Calculated properties

compound, symmetry, case, theory, remark, calculated width of the largest electronic gap close to EF [eV]
Pb7Se6Te, R-3m, "neutral Se-on-Pb antisite (site 3 of 4), 42-atom cell", r2SCAN+rVV10, doubtful, 0.326